At the PBEsol ΔSCF on r2SCAN+rVV10 geometries level, a surface Al atom (bonded to 3 N, and to Cl of the adsorbate; 0.1 Å below the adsorbate-free surface's top heavy atom) beside reacted SiCl4 (split into Cl3Si (on Al and N) and Cl (on Al)) on bare AlN(10-10) surface (adsorption density 1.08 nm⁻²) (remark: its lab check passed, but had no case like this; other products may be lower) shows an Al 2p3/2 core-level shift with respect to the substrate line of 0.41 eV. According to HSE06 ΔSCF on r2SCAN+rVV10 geometries, a surface Al atom (bonded to 3 O, and to N of the adsorbate; 0.3 Å above the adsorbate-free surface's top heavy atom) beside intact adsorbed SiH2(NEt2)2 on Al2O3(0001) (α phase, clean surface) (adsorption density 0.73 nm⁻²) (remark: its lab check passed, but had no case like this; partly dissociated, with a bond stretched by over 18%) has an Al 2p3/2 core-level shift with respect to the substrate line of -0.84 eV. At the RPBE ΔSCF on r2SCAN+rVV10 geometries level, an Al atom (bonded to 3 Cl, and to Ni of the surface) of intact adsorbed AlCl3 on bare NiAl(110) surface (adsorption density 1.08 nm⁻²) (remark: its lab check passed, but had no case like this) shows an Al 2p3/2 core-level shift with respect to the substrate line of 1.41 eV. According to r2SCAN ΔSCF on r2SCAN+rVV10 geometries, a surface Al atom (bonded to 6 Ru and 2 Al, and to F of the adsorbate; level with the adsorbate-free surface's top heavy atom; one of 2 alike) beside reacted MoF6 (split into F5Mo (on Al and Ru) and F (on Al and Ru)) on bare RuAl(110) (coverage 1.00 per nm²) (remark: its lab check passed, but had no case like this; other products may be lower) has an Al 2p3/2 core-level shift with respect to the substrate line of 0.76 eV, an Al 2p3/2 CLS in the initial-state approximation, relative to the substrate peak of 0.80 eV and an Al 2p3/2 final-state shift vs. the substrate line of -0.04 eV.